r2SCAN+rVV10 gives TiO₂-terminated tetragonal SrTiO₃ (001), bare before modification, with 2.5 O/nm² substituted by 2 Cl each (surface unit cell of 1.21 nm²) (remark: from a provisional projection) an average ICOHP of the Cl-Ti bonds for added Cl coordinated to 2 Ti of -2.51 eV and a mean BO(Cl–Ti) by ICOBI, added Cl bonded to 2 Ti of 0.39.